With r²SCAN, we obtain for CoK2P2 [Cmcm, no. 63] a formation energy from the elements of -0.47 eV atom⁻¹. With HSE06+D3, we obtain for Bi2ZnTiO6 [Amm2] a formation energy from the elements of -1.75 eV atom⁻¹. Calculations on VInO4-III with GGA-PBEsol yield a formation energy from the elements of -2.09 eV atom⁻¹. With r²SCAN, we obtain for perovskite InGdO3 a formation energy from the elements of -2.77 eV atom⁻¹. With r²SCAN, we obtain for 6H-NiTlF3 a formation energy from the elements of -2.14 eV atom⁻¹. Calculations on MnPtC3N3 [P-1, no. 2] with r²SCAN yield a formation energy from the elements of 0.06 eV atom⁻¹. Calculations on Bi3LiO4F2 [Cm, no. 8] (without spin polarization) with r²SCAN yield a formation energy from the elements of -1.79 eV atom⁻¹. With r²SCAN, we obtain for In8CuZr2 [P4/mmm, no. 123] (without spin polarization) a formation energy from the elements of -0.20 eV atom⁻¹. With GGA-PBE, we obtain for rhombohedral NiLaO3 a formation energy from the elements of -2.14 eV atom⁻¹. With r²SCAN+rVV10, we obtain for PbTl2O2 [P-3m1, no. 164] a formation energy from the elements of -0.82 eV atom⁻¹. Calculations on BiMn2O6P [Cmc2_1, no. 36] with r²SCAN+U yield a formation energy from the elements of -2.15 eV atom⁻¹. With r²SCAN+rVV10, we obtain for C3H4O2Se [P-1, no. 2] a formation energy from the elements of -0.38 eV atom⁻¹. With GGA-PBE, we obtain for Ta3LiB6 [P-1, no. 2] a formation energy from the elements of -0.60 eV atom⁻¹. Calculations on Ir2ScSi2 [P2_1/c, no. 14] with r²SCAN yield a formation energy from the elements of -1.00 eV atom⁻¹. With r²SCAN+rVV10, we obtain for RuKS2 [C2/c, no. 15] a formation energy from the elements of -0.77 eV atom⁻¹. With GGA-PBE, we obtain for Ga2Pt3Pd3Si [P-62m, no. 189] a formation energy from the elements of -0.63 eV atom⁻¹. With r²SCAN, we obtain for Na6Si2O7 [P1, no. 1] (without spin polarization) a formation energy from the elements of -2.36 eV atom⁻¹. In experiments on Na6Si2O7 (phase not stated), the formation enthalpy is -3632 kJ/mol (298 K). With GGA-PBE, we obtain for AuCdI3 [R3, no. 146] a formation energy from the elements of -0.39 eV atom⁻¹. Calculations on IrNi3Ta3B2 [Amm2, no. 38] with GGA-PBE yield a formation energy from the elements of -0.56 eV atom⁻¹. Calculations on RhBO3 [R-3c, no. 167] with GGA-PBE yield a formation energy from the elements of -1.52 eV atom⁻¹. With r²SCAN, we obtain for Zr4NiS8 [P3m1, no. 156] a formation energy from the elements of -1.64 eV atom⁻¹. With r²SCAN+D4, we obtain for B4S6Cl4 [P1, no. 1] a formation energy from the elements of -0.61 eV atom⁻¹. With r²SCAN, we obtain for FeVBC [Cmcm, no. 63] a formation energy from the elements of -0.41 eV atom⁻¹. With r²SCAN, we obtain for CaC2-II [C2/c, no. 15] a formation energy from the elements of -0.14 eV atom⁻¹. Experiment gives CaC2 (α) a formation enthalpy of -62.8 kJ/mol (298 K).